Relaxed structures from a DFT study of In on Hf's site near the interface of amorphous HfO2 on amorphous InGaZnO4

They can include metastable forms and reference structures, such as a clean host or a free molecule. Learned potentials proposed many of the starting structures, and made any amorphous part.

A periodic cell (Ga40Hf79In41O320Zn40, charge -1), relaxed in HSE06:
520
Lattice="11 11 0 -11 11 0 0 0 26.3517" pbc="T T T"
O -4.945 8.418 0.118
O 6.058 8.412 0.108
O -3.106 12.067 0.064
O 7.894 12.063 0.064
In -9.282 9.322 0.243
In 1.721 9.322 0.24
O 4.375 5.73 0.427
O 4.367 16.732 0.433
O -5.815 11.1 0.484
O 5.187 11.093 0.48
Ga 0.875 4.336 0.717
O -7.569 8.285 0.666
O 3.434 8.282 0.662
Ga 0.874 15.334 0.716
In -1.441 2.138 0.897
O -0.6 5.611 0.878
In -1.44 13.14 0.895
O -0.602 16.612 0.886
Zn -5.77 13.036 1.008
Zn 5.228 13.031 1.006
O 0.196 7.974 1.123
O 0.189 18.978 1.127
O -3.33 9.79 1.518
O 7.664 9.785 1.519
Zn -4.031 7.478 1.587
Zn 6.974 7.486 1.586
O -3.811 5.414 1.68
O -3.812 16.419 1.685
In -6.157 9.567 1.808
In 4.841 9.566 1.808
In -1.295 9.533 1.863
O -10.257 10.297 1.86
O 0.743 10.296 1.857
In -9.113 12.038 1.911
In 1.884 12.038 1.903
In -1.298 20.534 1.868
O 0.775 2.846 1.993
O 1.849 5.373 1.979
O 0.77 13.845 1.992
O 1.846 16.371 1.979
Zn -3.728 11.602 2.058
Zn 7.27 11.599 2.058
Ga -1.994 5.511 2.209
In 3.636 6.608 2.184
O 3.643 13.15 2.205
O -7.354 13.151 2.209
Ga -1.996 16.512 2.218
In 3.632 17.611 2.192
O -2.225 7.443 2.313
O -2.225 18.445 2.321
O -4.396 13.422 2.385
O 6.605 13.42 2.381
Ga 0.65 6.767 2.461
Ga 0.645 17.765 2.459
O -1.759 3.671 2.624
O -1.761 14.672 2.63
O -1.748 11.896 2.669
O 9.251 11.891 2.669
O -5.651 7.75 2.778
O 5.35 7.75 2.774
O -7.793 10.442 2.822
O 3.206 10.443 2.817
Zn 2.95 3.781 2.901
Zn 2.948 14.78 2.899
Zn -4.808 15.222 2.913
Zn 6.193 15.22 2.915
O 1.983 7.829 3.111
O 1.978 18.826 3.111
O -5.142 10.843 3.391
O 5.855 10.842 3.392
O 4.5 4.9 3.466
O 4.499 15.896 3.466
O -0.537 5.928 3.628
Ga -9.364 9.617 3.567
Ga 1.636 9.62 3.566
O -0.537 16.928 3.635
Zn -6.759 11.928 3.708
Zn 4.236 11.928 3.705
In 0.102 3.849 3.788
Zn -2.848 13.457 3.838
Zn 8.155 13.455 3.834
In 0.1 14.849 3.789
O -0.717 9.294 3.924
O -0.718 20.294 3.929
O -9.783 11.606 4.099
O 1.217 11.608 4.096
O -3.353 5.992 4.537
In -1.9 7.597 4.513
O -3.349 16.989 4.544
In -1.898 18.596 4.521
O 1.989 4.018 4.584
In -0.812 11.371 4.591
In 10.188 11.369 4.594
O 1.988 15.015 4.583
In -5.22 7.188 4.743
In 5.782 7.183 4.738
Ga -4.16 10.379 4.844
Ga 6.836 10.377 4.846
O 3.675 6.848 4.95
O 3.672 17.846 4.948
O -3.727 8.646 4.982
O 7.271 8.644 4.983
O -4.22 14.275 5.042
O 6.783 14.275 5.035
O -0.796 2.643 5.189
O -2.826 11.664 5.242
O 8.173 11.661 5.241
O -0.795 13.645 5.194
O -8.948 9.431 5.424
O 2.051 9.437 5.422
O -7.259 12.692 5.4
O 3.741 12.696 5.396
In 3.622 4.852 5.545
In 3.622 15.849 5.543
Ga -3.752 4.819 5.896
Ga -3.752 15.817 5.904
Ga -8.008 8.026 6.13
Ga 2.99 8.03 6.127
In -8.987 11.614 6.086
In 2.01 11.622 6.085
Zn -5.567 13.155 6.066
Zn 5.435 13.156 6.056
O -5.375 5.618 6.306
O -5.031 11.086 6.32
O 5.969 11.088 6.323
O -5.375 16.62 6.305
O -1.096 7.497 6.456
O -0.047 10.746 6.493
O -1.097 18.495 6.468
O -0.047 21.74 6.496
O -6.259 8.479 6.715
O 4.734 8.488 6.718
Zn 0.368 8.794 6.757
Zn 0.37 19.79 6.765
Ga -0.373 3.048 6.938
Ga -0.375 14.049 6.943
Ga -3.269 11.97 7.09
Ga 7.73 11.974 7.088
O 0.058 4.761 7.426
O -2.683 4.895 7.399
O 1.802 7.428 7.371
O 0.052 15.762 7.435
O -2.688 15.893 7.411
O 1.806 18.426 7.377
Ga -6.134 10.15 7.465
Ga 4.859 10.157 7.467
O 0.992 1.919 7.592
O 3.28 4.512 7.559
Ga -1.25 6.09 7.583
O 0.991 12.923 7.598
O 3.277 15.51 7.556
Ga -1.258 17.091 7.598
Zn -5.459 6.972 7.726
Zn 5.534 6.979 7.72
O -7.88 10.702 7.696
O 3.116 10.718 7.697
O -4.53 13.24 7.707
O 6.466 13.246 7.702
O -1.814 2.168 7.763
O -1.814 13.169 7.771
Zn 1.732 5.611 8.087
O -2.555 10.587 8.072
O 8.444 10.596 8.075
Zn 1.728 16.608 8.087
In -0.621 11.381 8.433
In 10.383 11.381 8.433
O -3.835 7.293 8.696
O 7.163 7.307 8.681
O 0.572 9.531 8.827
O 0.577 20.526 8.834
In -3.213 3.461 8.926
In -3.212 14.455 8.939
O -5.26 10.412 9.025
O 5.732 10.426 9.029
Zn 2.021 2.269 9.152
Ga 4.195 4.539 9.249
O 4.484 6.444 9.243
Zn 2.011 13.27 9.165
Ga 4.188 15.544 9.243
O 4.481 17.444 9.244
O -0.779 6.666 9.327
In -3.466 9.202 9.275
In 7.535 9.21 9.272
Ga -8.645 9.997 9.254
Ga 2.347 10.007 9.251
O -0.786 17.659 9.343
Zn 5.487 12.401 9.45
Zn -5.506 12.385 9.456
O -7.074 13.688 9.537
O 3.917 13.7 9.556
O -7.393 8.908 10.019
O 3.609 8.914 9.995
O -4.911 15.499 9.986
O 6.086 15.491 9.984
O 2.379 5.401 10.096
Ga -0.129 8.328 10.06
O 2.379 16.389 10.103
Ga -0.128 19.321 10.064
O -8.869 11.476 10.263
O 2.126 11.479 10.271
O -3.845 12.969 10.301
O 7.162 12.965 10.287
O -0.923 11.902 10.391
O 10.081 11.915 10.389
In -4.701 6.604 10.55
In 6.304 6.616 10.534
Ga 3.133 7.143 10.526
Ga 3.129 18.132 10.535
O -2.016 3.966 10.607
O -1.751 9.012 10.595
O -1.743 20.034 10.595
O -2.053 14.968 10.658
Ga -1.408 5.693 10.784
Ga -1.422 16.691 10.811
O 1.341 2.761 10.933
O 1.339 13.762 10.949
O 1.369 7.899 11.048
O -4.549 8.768 11.08
O 6.449 8.79 11.073
Ga -6.113 9.827 11.125
Ga 4.883 9.85 11.098
O 1.366 18.889 11.059
O -6 11.652 11.283
O 5.006 11.676 11.286
In -2.675 11.701 11.389
In 8.323 11.687 11.372
Zn -10.364 11.627 11.549
Ga 1.684 4.415 11.622
O -2.855 6.437 11.612
Zn 0.627 11.642 11.564
In -7.63 12.851 11.559
In 3.361 12.858 11.57
Ga 1.661 15.423 11.635
O -2.864 17.478 11.6
Zn -4.177 14.407 11.709
Zn 6.774 14.367 11.697
O -6.491 6.723 11.848
O 4.522 6.744 11.846
O -0.025 5.212 11.892
O -0.029 16.224 11.91
O 3.471 3.921 12.129
O 3.415 14.92 12.212
In -1.138 3.249 12.472
In -2.431 8.465 12.544
O 0.268 9.952 12.535
In -2.424 19.462 12.541
In -1.143 14.268 12.552
O 0.3 20.96 12.553
O -6.769 9.413 12.814
O 4.204 9.421 12.774
Ga 4.444 5.234 12.857
Ga 1.032 8.33 12.937
O -3.05 13.189 12.902
O 7.943 13.185 12.887
Ga 4.428 16.235 12.889
O -2.984 10.513 13
O 8.053 10.519 13.002
Ga 1.04 19.325 12.951
O 6.146 15.528 13.134
O -0.213 1.577 13.188
O -0.204 12.579 13.219
O -4.84 15.553 13.156
O -0.634 7.495 13.339
O -8.353 12.037 13.317
O 2.657 12.017 13.319
O 1.977 6.712 13.423
O -0.632 18.518 13.357
Zn 5.51 8.303 13.493
O 1.974 17.711 13.455
O 1.153 3.929 13.58
Zn -5.459 8.308 13.55
O 1.067 14.919 13.634
Zn -3.276 5.792 13.706
O -3.77 7.638 13.837
O 7.212 7.692 13.842
Zn -3.34 16.848 13.784
O -1.624 4.618 13.979
Zn -0.651 10.723 13.985
Zn 10.332 10.728 13.969
O -1.708 15.706 13.956
Hf 0.206 5.741 14.117
Zn -7.736 10.346 14.164
Zn 3.255 10.327 14.153
Hf 0.178 16.754 14.169
Hf 1.444 2.143 14.465
Hf 1.487 13.142 14.489
Hf -3.55 11.969 14.635
Hf 7.443 11.969 14.622
O 4.174 5.527 14.668
O 1.832 8.861 14.727
O 4.252 16.551 14.712
O 1.846 19.878 14.743
O -5.31 13.261 15.068
O 5.698 13.26 15.081
Hf 2.962 7.162 15.245
O 4.698 8.216 15.316
Hf 2.975 18.166 15.268
O -6.284 8.229 15.359
O -2.002 10.886 15.374
O 8.996 10.894 15.371
Hf -5.464 15.244 15.416
Hf 5.627 15.234 15.41
O -10.311 11.325 15.512
O 0.686 11.267 15.482
O -3.68 5.169 15.646
O -4.881 10.837 15.747
O 6.113 10.83 15.717
O -2.495 13.338 15.699
O 8.468 13.357 15.708
O 1.622 5.69 15.8
O -8.104 13.649 15.837
O 2.986 13.665 15.83
O -3.909 16.358 15.785
O 1.642 16.698 15.813
O 0.129 2.79 15.943
O -0.817 6.016 15.904
O -0.816 17.051 15.939
O 3.364 10.749 16.057
O -7.627 10.771 16.067
O 0.324 13.675 16.064
In -2.003 15.343 16.143
Hf -1.834 4.279 16.187
Hf -6.446 12.29 16.534
Hf 4.551 12.261 16.528
Hf -0.98 1.166 16.571
Hf -0.968 12.183 16.571
Hf -9.681 9.737 16.727
Hf 1.304 9.731 16.723
Hf 5.838 9.034 16.769
Hf -5.152 9.054 16.806
O -3.486 8.04 16.945
O 7.524 8.069 16.95
O 2.395 7.857 17.128
O -0.198 8.252 17.132
O 2.419 18.88 17.141
O -0.177 19.272 17.146
O -5.814 15.135 17.309
Hf 0.59 6.403 17.43
O 5.395 15.292 17.352
Hf 0.574 17.383 17.432
Hf 1.77 3.34 17.488
Hf 1.784 14.33 17.508
O -0.12 4.34 17.643
O -0.066 15.332 17.688
O -0.507 10.602 17.809
O 10.498 10.615 17.811
O -5.899 7.412 17.935
O 5.088 7.421 17.898
O -2.696 4.627 17.953
O 5.883 12.476 18.048
Hf -1.955 8.747 18.14
O -5.139 12.45 18.064
O -2.76 15.598 18.052
Hf -4.206 17.122 18.124
Hf -1.936 19.763 18.143
Hf -4.264 6.112 18.173
O -1.663 1.977 18.296
O -1.66 12.933 18.311
O -7.548 13.226 18.271
O 3.5 13.243 18.257
O -8.741 10.262 18.366
O 2.264 10.255 18.356
O 2.097 5.141 18.54
O 5.114 9.931 18.511
O -5.893 9.915 18.55
O -3.041 10.38 18.573
O 7.982 10.412 18.564
O 2.128 16.162 18.557
O 1.019 1.996 18.684
O 1.074 12.991 18.751
Hf -7.457 8.501 19.025
Hf 3.557 8.498 19.003
O -2.874 7.185 19.213
Hf -5.79 14.192 19.161
Hf 5.231 14.205 19.16
Hf -1.199 14.752 19.244
O -2.866 18.195 19.206
Hf -1.166 3.765 19.295
O -0.406 6.134 19.318
O -0.409 17.172 19.325
Hf 9.686 11.408 19.644
O -5.176 16.266 19.643
O -5.161 5.291 19.717
O 1.684 7.765 19.689
Hf 6.331 11.25 19.741
Hf -1.313 11.393 19.65
Hf -8.442 11.837 19.692
Hf 2.578 11.833 19.691
O 1.679 18.784 19.715
Hf -4.679 11.245 19.761
O -1.003 8.956 19.969
O -1.006 20.017 19.97
O -4.158 13.486 20.186
O 6.852 13.514 20.183
Hf 1.383 5.764 20.362
O -6.44 12.271 20.388
O 4.581 12.271 20.38
Hf 1.374 16.762 20.356
O -2.357 4.77 20.529
O -8 9.924 20.631
O 3.013 9.91 20.617
O -10.466 11.181 20.628
O 0.535 11.153 20.623
O -2.328 15.753 20.569
O 0.42 4.037 20.726
O -6.732 7.597 20.675
O 4.28 7.59 20.651
O 0.411 15.043 20.725
O -1.288 2.194 20.75
O -1.292 13.179 20.751
O -6.835 14.824 20.793
O 4.179 14.818 20.797
Hf -1.736 6.676 20.908
O -2.883 11.151 20.928
O 8.117 11.171 20.926
Hf -1.736 17.656 20.917
Hf 0.815 9.115 21.03
Hf 0.808 20.126 21.043
O 6.003 9.912 21.438
O -8.722 13.003 21.396
O 2.292 12.982 21.403
O -5.005 9.917 21.463
Hf 4.683 5.711 21.562
Hf 4.668 16.714 21.593
Hf -3.461 3.56 21.747
O 0.17 7.019 21.743
Hf -3.463 14.536 21.733
Hf 0.393 13.252 21.843
O 0.158 18.034 21.754
Hf 0.387 2.236 21.868
O -3.073 7.818 21.875
O -3.07 18.821 21.866
O 2.556 5.925 21.97
O 2.543 16.92 21.976
Hf 4.202 9.216 22.244
O -4.492 5.213 22.291
Hf -6.809 9.22 22.258
Hf -6.87 13.328 22.323
Hf 4.137 13.325 22.323
O -4.48 16.215 22.258
Hf -3.092 9.769 22.398
Hf 7.915 9.77 22.384
O 2.091 8.678 22.601
O -0.925 9.545 22.58
O 2.086 19.68 22.614
O -0.923 20.557 22.584
O 4.054 11.217 22.845
O -2.053 5.614 22.854
O -6.962 11.224 22.853
O -4.836 13.428 22.896
O 6.176 13.432 22.894
O -2.049 16.639 22.881
O -5.907 7.384 23.1
O 5.099 7.385 23.086
O -2.27 2.885 23.244
O 4.157 4.283 23.206
O 4.15 15.279 23.215
O -2.286 13.89 23.251
Hf 1.547 6.951 23.432
Hf 1.537 17.95 23.434
O 0.607 0.819 23.46
O 0.409 3.39 23.528
O 0.6 11.822 23.45
O 0.399 14.389 23.52
Hf -3.75 6.721 23.563
Hf -3.752 17.726 23.556
O -2.487 11.109 24.022
O 8.513 11.117 24.018
O -3.746 8.76 24.122
O 7.257 8.768 24.109
Hf -1.304 4.416 24.337
O -7.738 13.116 24.307
O 3.26 13.104 24.301
Hf -1.305 15.411 24.336
Hf -0.594 10.418 24.365
Hf 10.403 10.417 24.376
O -7.025 9.269 24.509
O 3.975 9.262 24.501
O 0.104 6.022 24.582
O -4.876 11.315 24.59
O 6.124 11.316 24.589
Hf -3.681 12.995 24.575
Hf 7.335 12.983 24.565
O 0.1 17.021 24.594
O 2.964 6.338 24.691
O 2.961 17.342 24.693
O -5.102 5.851 24.899
O 0.626 8.635 24.893
Hf -6.872 11.239 24.875
Hf 4.128 11.233 24.869
O -5.107 16.842 24.881
O 0.618 19.638 24.898
Hf 1.203 2.066 25
Hf 1.199 13.063 24.988
Hf 3.999 4.358 25.165
O -2.491 6.357 25.247
Hf 3.992 15.362 25.175
Hf -6.417 7.425 25.315
Hf 4.585 7.423 25.309
O -2.511 17.372 25.268
O -2.77 3.61 25.575
O -2.767 14.614 25.585
O -5.441 14.086 25.749
Hf -0.831 7.277 25.847
Hf -3.711 10.025 25.785
Hf 7.284 10.023 25.783
O 5.551 14.093 25.758
O -0.198 0.807 25.927
O -0.265 3.337 25.937
O -1.687 9.246 25.89
O -0.195 11.806 25.923
O -0.264 14.337 25.934
Hf -0.84 18.275 25.853
O -1.692 20.251 25.892
O 2.254 3.698 26
O 2.251 14.693 25.998
O -8.619 11.375 26.124
O 2.382 11.369 26.12
Zn -4.168 4.792 26.241
Zn -4.154 15.817 26.236
